First-principles data

PBEsol run on Cu2NiTi, thin (001)-oriented layer, thickness ≈ 10 Å, indexed as {001} in the underlying tetragonal cell, Ag substituted for the outermost Cu finished: density of states within about 0.2 eV of the Fermi energy = 0.637 states/eV per atom
HSE12 run on LaAg2Sn2 [I4/mmm], (100) surface, 6.8 Å film (remark: doubtful) finished: density of states within about 0.2 eV of the Fermi energy = 0.319 states/eV per atom
optB88-vdW run on RuBa2LiO6 [Fm-3m, no. 225] finished: density of states within about 0.2 eV of the Fermi energy = 0.531 states/eV per atom, spin polarization near the Fermi level = 16.35 %, maximum local spin moment = 0.174 μB
r2SCAN run on RhTiGe, thin (11-20)-oriented layer, thickness ≈ 9 Å, indices referred to the ordered cell, Ir substituted for the outermost Rh finished: density of states within about 0.2 eV of the Fermi energy = 0.738 states/eV per atom
HSE06 run on Ti5Ru6As, (001) film, about 13 Å thick (on the ordered crystal's own axes), with Hf for the outermost Ti finished: density of states within about 0.2 eV of the Fermi energy = 0.385 states/eV per atom
mBEEF run on IrMg3Ca2(10-10) [P63/mmc, no. 194], film thickness 5.1 Å (remark: doubtful) finished: density of states within about 0.2 eV of the Fermi energy = 0.717 states/eV per atom
r2SCAN+SOC run on Zn3Zr2 [Fdd2, no. 43] finished: density of states within about 0.2 eV of the Fermi energy = 0.870 states/eV per atom
PBEsol run on AgPtY(010) [Cmcm, no. 63], film thickness 19.0 Å finished: density of states within about 0.2 eV of the Fermi energy = 0.445 states/eV per atom